DFT results

According to r²SCAN, AlAsHRb in P63mc has a hole mass (harmonic mean over directions) of 0.385 m_e, a shear modulus (Hill average) of 24.73 GPa, a Young's modulus (Hill average) of 60.84 GPa, an elastic constant C11 of 82.16 GPa and an elastic constant C12 of 30.19 GPa.
According to SOGGA, C16H12N8Se2 in P-1 (at 4.5 GPa) has a hole mass (harmonic mean over directions) of 2.346 m_e.
At the r²SCAN level, MgB4 (magnesium tetraboride) in Pnma (+3.6% biaxial strain in the (001) plane, other dimensions held) (remark: doubtful: the gap is so narrow that the bands may be inverted) shows a hole mass (harmonic mean over directions) of 0.159 m_e.
At the PBEsol+D3 level, MgSbTe2I in C2/m shows a hole mass (harmonic mean over directions) of 0.500 m_e.
At the GGA-PBEsol level, Ag3SO4F in P-43m (-3.6% biaxial strain in the (001) plane) shows a hole mass (harmonic mean over directions) of 1.388 m_e, an energy relative to the unstrained cell of 4.409 meV/atom and a mean in-plane stress, positive in tension of -1.643 GPa.
At the GGA-PBEsol level, BaNiO3 in P63mc (-1% biaxial strain in the (10-10) plane) shows a hole mass (harmonic mean over directions) of 1.997 m_e, an energy relative to the unstrained cell of 1.622 meV/atom and a mean in-plane stress, positive in tension of -1.870 GPa.
At the HISS level, BaSrTi2O6 (BST50) in R3m (remark: doubtful) shows a hole mass (harmonic mean over directions) of 1.103 m_e.
At the TASK level, SrGeF in R-3m shows a hole mass (harmonic mean over directions) of 1.385 m_e.